Simulation summary

Task: estimate the r2SCAN+rVV10 result for YMgScSe4 (Imma).
Answer: elastic constant C11 92.7 GPa, elastic constant C12 35.8 GPa, elastic constant C13 49.4 GPa, elastic constant C22 96.9 GPa, elastic constant C23 53.3 GPa and elastic constant C33 80.1 GPa

Q: What does DFT (r2SCAN) give for NpO2(IO3) (Pna21)?
A: The ⟨q_Bader⟩(Np) is 2.75 e, the ⟨q_Bader⟩(I) is 2.69 e and the ⟨q_Bader⟩(O) is -1.09 e.

Task: estimate the r2SCAN+U result for monoclinic Co3Cu6Y3Ba6O22 (P2/m, monoclinic).
Answer: formation enthalpy -2.15 eV per atom

Q: What does DFT (r2SCAN) give for YV6Sn6 (P6/mmm)?
A: The ω_p is 1.90 eV, the rms electron group velocity at E_F is 3.00 ×10⁵ m/s, the ρλ is 43.7 ×10⁻¹⁶ Ω m², the lowest plasma frequency ω_p is 1.63 eV, the Drude plasma energy (maximum over directions) is 2.03 eV and the resistivity–mean free path product along the best axis is 39.5 ×10⁻¹⁶ Ω m².

Task: estimate the DFT (r2SCAN) result for orthorhombic CuBiS3 (Pnma, orthorhombic).
Answer: conduction-band effective mass 0.31 m_e

Q: What does r2SCAN+U give for monoclinic K4CoP2O8 (C2/m, monoclinic)?
A: The magnetic moment is 0.20 μ_B/atom.

Task: estimate the DFT (r2SCAN) result for Ba3CaZn4 (P4/mmm).
Answer: worst-axis ρ_0λ 22.9 ×10⁻¹⁶ Ω m²

Q: What does r2SCAN+U give for monoclinic NpCrNa2O6 (P21/c, monoclinic)?
A: The ⟨q_Bader⟩(Na) is 0.89 e, the ⟨q_Bader⟩(Cr) is 1.95 e, the ⟨q_Bader⟩(Np) is 2.91 e and the ⟨q_Bader⟩(O) is -1.11 e.

Q: What does hybrid DFT (HSE06) give for rhombohedral Sc4Sr3O9 (R3, rhombohedral)?
A: The theoretical bandgap energy is 5.07 eV.

Q: What does r2SCAN+rVV10 give for orthorhombic PdBaS2 (Cmcm, orthorhombic)?
A: The Bader volume averaged over Ba sites is 26.7 Å3, the Bader volume averaged over Pd sites is 20.7 Å3 and the Bader volume averaged over S sites is 26.9 Å3.

Task: estimate the r2SCAN+rVV10 result for monoclinic NpAc2Tl2S6 (C2/m, monoclinic).
Answer: ⟨q_Bader⟩(Tl) 0.60 e, ⟨q_Bader⟩(Ac) 2.07 e, ⟨q_Bader⟩(Np) 2.04 e and ⟨q_Bader⟩(S) -1.23 e

Task: estimate the hybrid DFT (HSE06) result for cubic potassium hexafluoromanganate(IV).
Answer: theoretical minimum vertical gap between the valence and conduction bands 5.77 eV

Task: estimate the hybrid DFT (HSE06) result for triclinic AlBiBr6 (P-1, triclinic).
Answer: theoretical minimum vertical gap between the valence and conduction bands 3.64 eV, theoretical band-gap energy (incl. SOC) 2.85 eV and theoretical direct band gap with SOC 2.85 eV

Task: estimate the DFT (r2SCAN) result for tetragonal AuPdCo (P4/nmm, tetragonal).
Answer: ω_p 5.75 eV, rms electron group velocity at E_F 5.06 ×10⁵ m/s, ρλ 10.4 ×10⁻¹⁶ Ω m², lowest plasma frequency ω_p 5.60 eV, Drude plasma energy (maximum over directions) 5.83 eV and resistivity–mean free path product along the best axis 9.41 ×10⁻¹⁶ Ω m²

Q: What does r2SCAN+rVV10 give for Ba6Ge2ON (Fm-3m)?
A: The reflectivity for light of wavelength 450 nm is 37 %, the reflectivity for light of wavelength 550 nm is 33 %, the reflectivity for light of wavelength 633 nm is 31 % and the reflectivity for light of wavelength 650 nm is 31 %.

Task: estimate the DFT (r2SCAN) result for hexagonal Nb5N6 (P63/mcm, hexagonal).
Answer: PDOS(E_F) of niobium 4d orbitals per eV per atom of Nb 0.69 and PDOS(E_F) of nitrogen 2p orbitals per eV per atom of N 0.15

Task: estimate the DFT (r2SCAN) result for AgMgF6 (P-1).
Answer: Néel temperature T_N 2.0 K, magnetic ordering temperature in the mean-field approximation 2.9 K, asymptotic Curie temperature -0.88 K, energy span of the magnon dispersion 2.4 meV, spin-wave velocity v_sw (maximum) 0.75 km/s and lowest spin-wave speed c_min 0.24 km/s

Q: What does DFT (r2SCAN) give for LaCo2Cu (R-3m)?
A: The width of the hyperbolic region is 0.00 eV and the ⟨ε_2^inter⟩ (800–2500 nm) is 38.

Q: What does DFT (r2SCAN) give for the 155Gd Mössbauer spectrum of orthorhombic gadolinium oxycarbonate (Gd2O2(CO3)) (Cmcm, orthorhombic)?
A: The Gd Mössbauer isomer shift with respect to a source in SmPd3 is 0.56 mm/s, the gadolinium nuclear quadrupole coupling e²Qq is -2.95 mm/s, the electric field gradient V_zz at Gd is -6.70 ×10²¹ V/m² and the quadrupole asymmetry parameter for gadolinium is 0.45.

Q: What does r2SCAN+rVV10 give for monoclinic AlLa4Te3 (P2/c, monoclinic)?
A: The electronic density of states N(E_F) with SO coupling is 0.40 per eV per atom.

Q: What does DFT (r2SCAN) give for hexagonal Lu8Te (P-62m, hexagonal)?
A: The electronic density of states at the Fermi level N(E_F) is 0.84 per eV per atom.

Task: estimate the DFT (r2SCAN) result for SrHfSiO5 (C2/c).
Answer: Hf 5d orbital occupancy per atom 1.7, centroid of the occupied Hf 5d PDOS (E_VBM = 0) -2.92 eV, Si 3p orbital occupancy per atom 0.9, centroid of the occupied Si 3p PDOS (E_VBM = 0) -3.91 eV, O 2p orbital occupancy per atom 5.1 and centroid of the occupied O 2p PDOS (E_VBM = 0) -2.11 eV

Task: estimate the DFT (r2SCAN) result for monoclinic Ba4NaF10 (C2/m, monoclinic).
Answer: magnetic moment 0.07 μ_B/atom

Task: estimate the DFT (r2SCAN) result for monoclinic Sn5Sr4Si2 (P2/m, monoclinic).
Answer: elastic constant C11 71.5 GPa, elastic constant C12 15.7 GPa, elastic constant C13 32.1 GPa, elastic constant C22 72.8 GPa, elastic constant C23 18.8 GPa and elastic constant C33 81.3 GPa